First-principles data

Si-Ge bond oxidation in SiGe (modeled as a SiH<sub>3</sub>-GeH<sub>3</sub> cluster) by peracetic acid (PAA) in aqueous solution, 3 additional explicit water molecules, 1 M etchant, single-step oxidation by ωB97M-V/C-PCM//B3LYP-D4 (remark: this method missed its lab check; the change with temperature is unreliable; ωB97M-V's barriers for Ge and SiGe are far above those from measured etch rates) → log10 of the Eyring rate per bond in s⁻¹ (80 °C, 1 mol/L of etchant) -7.7
elementary step CH<sub>3</sub>C(CH<sub>3</sub>)C(CH<sub>3</sub>)CH<sub>3</sub>* + * → CH<sub>3</sub>C(CH<sub>2</sub>)C(CH<sub>3</sub>)CH<sub>3</sub>* + H* on Ru(10-11) by rev-vdW-DF2 (remark: this method missed its lab check) → activation barrier from the adsorbed reactant 0.23 eV, energy of the transition state relative to the gas-phase reactant -1.25 eV
H_i near the Al<sub>2</sub>O<sub>3</sub>/GaN(0001) interface, Ga-face (0001) GaN/amorphous Al<sub>2</sub>O<sub>3</sub> interface 1, 5.1 Å on the a-Al<sub>2</sub>O<sub>3</sub> side, bonded to 1 O in charge state +1, to 1 Al in charge state -1 by HISS (remark: one site in one model; shallow levels aren't counted; includes a wider rearrangement of the stack) → stable charge with the Fermi level at the VBM of GaN 1 e, stable charge with the Fermi level at the CBM of GaN -1 e
AlN, substitutional mercury impurity at the aluminum site, net charge -1 e by r2SCAN (remark: such values missed their lab check) → initial-state N 1s binding-energy shift from the perfect crystal (mean over 3 atoms 2.2 Å from the defect's centre, the lower in value of 2 sorts there) -0.85 eV, initial-state N 1s binding-energy shift from the perfect crystal (one atom 2.2 Å from the defect's centre, the higher in value of 2 sorts there) -0.59 eV, initial-state N 1s binding-energy shift from the perfect crystal (one atom 3.2 Å from the defect's centre) -0.36 eV
an isolated pair of neutral Ni and Ru atoms, lowest electronic state found, classical scattering by the repulsive part of the potential, by centre-of-mass energy by scalar-relativistic ωB97M-V (remark: not checked against measurements) → momentum-transfer cross section (at 100 eV) 3.75 Å², momentum-transfer cross section (at 300 eV) 2.41 Å², momentum-transfer cross section (at 1000 eV) 1.38 Å², momentum-transfer cross section (at 3000 eV) 0.752 Å²
silver grain-boundary diffusion along the CSL Σ5 (210)[001] symmetric tilt boundary in face-centred cubic copper by r2SCAN (remark: this method missed its lab check) → energy of the substitutional Ag above the most stable state of Ag there 0.00 eV, energy of the pair of substitutional Ag and a vacancy on Cu sites above the most stable state of Ag there 0.11 eV, energy of the Ag interstitial or interstitialcy above the most stable state of Ag there 0.25 eV
α-quartz SiO2(0001) with 9.7 geminal silanols per nm², after replacing 6.3 OH per nm² by Cl, 1.44 nm² cell by r2SCAN+rVV10 (remark: from a provisional projection) → mean Cl-Si ICOHP (added Cl bonded to 1 Si) -8.06 eV, mean Cl-Si bond order ICOBI (added Cl bonded to 1 Si) 0.89
electron-impact cracking of ZnCl<sub>2</sub>(C<sub>2</sub>H<sub>4</sub>) gas to ZnCl<sub>2</sub>⁺ + C<sub>2</sub>H<sub>4</sub> + 2e⁻ by r2SCAN-D4//ωB97X-D3(BJ) (remark: not checked against measurements) → thermochemical threshold energy at 0 K 11.61 eV
zinc blende GaN with Er on 25% of the cation sites, stress-free, one quasi-random Ga36Er12N48 cell by r2SCAN+rVV10 (remark: not checked against measurements) → lattice constant a 4.663 Å
(110) face of silicon whose topmost atoms each carry a single hydrogen atom, O atom (in C2H5O2; bonded to C, and to Si of the surface) of reacted acetic acid (turned into C2H5O2 (with H from the slab, on Si)), 0.80 nm⁻² coverage by PBEsol ΔSCF on r2SCAN+rVV10 geometries (remark: not checked against measurements; other products may be lower) → core-level O 1s binding-energy shift (relative to O bonded to C in gaseous AcOH) -1.91 eV
glassy Si<sub>4</sub>O<sub>5</sub>N<sub>2</sub>, reaction Si-N + H2O → Si-OH + H-N of one molecule with one Si-N bond, at one 1.73 Å bond picked as typical, with the attacked Si bonded to 2 O and 2 N, and the leaving N to 3 Si at angles of 107° and 129° to the bond, at the transition state by r2SCAN+rVV10 (remark: a learned potential made the glass; the attacked bond doesn't fully break) → Bader charge of the attacked Si 3.19 e, Bader charge of the leaving N -2.17 e, Bader charge of the molecule's O -1.38 e, Bader charge of the transferred H 0.55 e
AlAs [F-43m], antimony replacing arsenic at the intrinsic stacking fault on the (111) plane, net charge 0 e by HSE06 on r2SCAN geometries (remark: not checked against measurements) → segregation energy (on the site nearest the fault plane, negative if bound) -0.014 eV
m-HfO<sub>2</sub>, substitutional nickel impurity at the hafnium site, charge -2, spin 1, about C1 symmetry, nucleus: O with 2 Hf at 2.00 to 2.06 Å and 1 Ni at 2.09 Å, 2.09 Å from the atom with the most spin by PBEsol on HSE06 geometries → isotropic ¹⁷O hyperfine coupling a -23.2 MHz, axial ¹⁷O hyperfine coupling b (A∥ = a + 2b) -5.35 MHz, quadrupole coupling eQVzz/h of ¹⁷O -2.20 MHz, net spin on the atom (in its Voronoi cell) 0.061 electrons
bare a-InGaZnO<sub>4</sub>, surface Zn atom (bonded to 3 O, and to As of the adsorbate; 1.6 Å below the adsorbate-free surface's top heavy atom) beside intact adsorbed AsH3, 0.86 nm⁻² coverage by r2SCAN+rVV10 (remark: one small patch, and a learned potential made the glass) → shortest bond length Zn-O 1.90 Å, longest bond length Zn-O 2.03 Å, bond length Zn-As (to the adsorbate) 2.49 Å
β-Si<sub>3</sub>N<sub>4</sub>(0001) passivated by 6.0 NH<sub>2</sub> and 6.0 NH per nm², etch step (*N)2(*NH)Si(NH2) + HCl(g) → (*N)(*NH)SiCl(NH2) + *NH (HCl breaking the Si-N back bond (to *N)), cell area 1.50 nm² by r2SCAN+rVV10 → zero-point correction to the reaction energy (from the separated reactants to the product) 0.14 eV
wurtzite AlN with Sc on 33.3% of the cation sites, (0001) film at 0% biaxial strain, one quasi-random Al32Sc16N48 cell, lowest unconstrained path found for polarization reversal in 48 formula units by r2SCAN+rVV10 → volume per cation site (at the transition state) 23.17 Å³, c/a ratio (at the transition state) 1.543, theoretical band gap (at the transition state) 3.39 eV
ZnO [P63mc], Cu on Zn's site at the I2 stacking fault on (0001), charge -1 by r2SCAN (remark: the charge may not stay on the guest) → Bader charge of Cu (on the site nearest the fault plane) 0.85 e, distance from Cu to its nearest atom (on the site nearest the fault plane) 1.986 Å, Bader charge of Cu (far from the fault) 0.91 e, distance from Cu to its nearest atom (far from the fault) 1.978 Å
the gas-phase oxidative addition MoCp2 + H2O → MoHCp2(OH) by ωB97M-V//ωB97X-D3(BJ) (remark: this method missed its lab check on activation energies) → activation enthalpy at 298 K (from separated reactants, singlet path) 59.0 kJ/mol
CH<sub>3</sub>CCC(CH<sub>3</sub>)O adsorbate on RuAl(100), Al-terminated by RPBE//rev-vdW-DF2 (remark: the same calculation in rev-vdW-DF2 missed its lab check) → adsorption energy (negative if bound) -1.91 eV, formation energy (against CH4(g), H2O(g) and H2(g)) 5.98 eV
the aqueous equilibrium [BF2(OH)(H2O)] + HF ⇌ [BF3(H2O)] + H2O by DLPNO-CCSD(T)/CBS//B3LYP-D4 plus ωB97M-V/SMD solvation with no outer waters (remark: not checked against measurements, and ωB97M-V/SMD's mean absolute error on binding constants is 8.1 log units) → log10 of the equilibrium constant at 25 °C 5.5
NH on NH-precovered Ir(111) (precoverage 5.8 nm⁻²), A = 1.03 nm² by RPBE//rev-vdW-DF2 (remark: the same calculation in rev-vdW-DF2 missed its lab check on clean surfaces) → formation energy (against NH3(g) and H2(g)) 1.24 eV, change in adsorption energy from the clean surface (positive if weaker) 0.94 eV
amorphous In-Ga-Zn oxide (In:Ga:Zn = 5:1:6), O atom (bonded to 4 Zn; 3.38 Å from the defect) at interstitial H (charge -1; as a hydroxyl; nearest metals Zn at 2.4 Å, Ga at 2.5 Å, Zn at 2.6 Å, In at 2.8 Å and In at 3.0 Å) by r2SCAN (remark: not checked against measurements; a learned potential made the glass; it may ionize in a larger cell; metals trap two of the electrons, and in HSE06 such forms are almost never as stable as charge +1; without the cell's charged background, about 0.2 eV higher per unit of positive charge; with the core hole its sign may differ) → initial-state O 1s binding-energy shift (relative to its element's mean in the defect-free film) -0.16 eV, initial-state O 1s binding-energy shift (relative to the same atom without the defect) 0.00 eV
the reaction WOF2* → WF2* + O* on W(110) by RPBE//rev-vdW-DF2 (remark: this method puts whole depositions too far uphill) → reaction energy (each species adsorbed separately) -0.41 eV
gas-phase protolysis Ru(C2H5)Cp(CO)2 + HCl → RuCpCl(CO)2 + C2H6 by PBE0-D3(BJ) on a saddle from the learned potential OrbMol-v2 (remark: not checked against measurements; DFT didn't confirm this saddle) → transition-state electronic energy relative to the separated reactants (singlet path, step 2 of 2) 59.9 kJ/mol